DFT results

| formula | space group | case | functional | result |
|---|---|---|---|---|
| ArTl2BaO2 | R-3m | - | rev-vdW-DF2 | net magnetic moment μ 0.0 μB per atom |
| spinel Ho2MgSe4 | - | Ca_Ho | the study of a defect (r2SCAN+rVV10, against HSE06's band edges, with one trapped carrier's self-interaction removed) | ΔEf of the defect at midgap under optimal growth conditions for its formation 0.61 eV |
| Nb-doped WSe2 (10^20.65 cm⁻³) grown at 1100 °C with an anion share of 0.52 | - | - | r2SCAN | log₁₀ of the free-hole density nh in cm⁻³ 20.65; log₁₀ of the solute saturation concentration in cm⁻³ 21.08; chemical potential excess over saturation -0.297 eV |
| GdTaIr6 | Fm-3m | - | PBE | net magnetic moment μ 0.9 μB per atom |
| MnSb2O6 | P-31m | - | r2SCAN+U | ΔEf -1.8 eV per atom |
| VW6Mo2As | P4/nmm | - | r2SCAN | net magnetic moment μ 0.0 μB per atom |
| BaTa2O3(AsO4)2 | R32 | - | PBEsol | average volume per atom 15 A^3/atom |
| NiSn17Se36 | P-3m1 | - | r2SCAN+rVV10 | ρ 5.83 g/cc; E_hull (compound itself excluded from the hull) 12 meV atom⁻¹; E_coh 3.41 eV per atom |